WSiC$_2$ (No. 160), neutral C on the Si site, calculated in a cell of 28 atoms by GGA-PBEsol => density of states within about 0.4 eV of the Fermi level 0.374 states/eV per atom
intermetallic Fe$_2$Co$_3$Ni$_3$ (No. 99), neutral Co on the Fe site (next to 8 Co and 4 Ni), calculated in a cell of 32 atoms by GGA-PBEsol => density of states within about 0.4 eV of the Fermi level 0.954 states/eV per atom, spin polarisation near the Fermi level -47.86 %, net spin moment of the cell 46.45 μB, largest spin moment on one atom 2.692 μB
intermetallic NiCuAl$_2$ (No. 123) by GGA-PBEsol => density of states within about 0.4 eV of the Fermi level 0.241 states/eV per atom
Ti$_2$CN (No. 59), neutral interstitial H, calculated in a cell of 32 atoms by r²SCAN => density of states within about 0.4 eV of the Fermi level 0.290 states/eV per atom
hafnium niobium carbide (Hf$_3$Nb$_5$C$_8$) (No. 38) by GGA-PBE (remark: doubtful) => density of states within about 0.4 eV of the Fermi level 0.320 states/eV per atom
ordered Ta$_{0.5}$Nb$_{0.5}$Al$_3$ (No. 123) by GGA-PBE => density of states within about 0.4 eV of the Fermi level 0.157 states/eV per atom
ordered Hf$_{0.25}$Zr$_{0.75}$N (No. 221), N-site S (next to 6 Zr), substituted fraction x = 1/32 by r²SCAN => density of states within about 0.4 eV of the Fermi level 0.304 states/eV per atom
GaNi6PSn (No. 174) by r²SCAN => density of states within about 0.4 eV of the Fermi level 0.300 states/eV per atom
CsCl-type CoAl by GGA-PBE (remark: doubtful: the average over energy may be far from the value at the Fermi level itself, and can even change the other way) => density of states within about 0.4 eV of the Fermi level 0.444 states/eV per atom
tungsten tin selenide (WSnSe$_4$) (No. 187), Se-site Sb (next to 3 W), 6.25% Sb doping by rev-vdW-DF2 (remark: doubtful: the average over energy may be far from the value at the Fermi level itself, and can even change the other way) => density of states within about 0.4 eV of the Fermi level 0.336 states/eV per atom
tantalum niobium nitride (TaNbN) (No. 157), neutral N self-interstitial, calculated in a cell of 27 atoms by GGA-PBEsol => density of states within about 0.4 eV of the Fermi level 0.435 states/eV per atom
platinum palladium silicide (PtPd$_5$Si$_3$) (No. 38), neutral vacant Pd site (site 1 of 3), calculated in a cell of 36 atoms by r²SCAN => density of states within about 0.4 eV of the Fermi level 0.219 states/eV per atom